Computed values

Crystal & Space group & Functional & Energy of formation [eV/atom] \\
\hline
Mn$_2$V$_4$Si$_3$Ge$_2$ & Ibam, No. 72 & GGA-PBE & -0.39 \\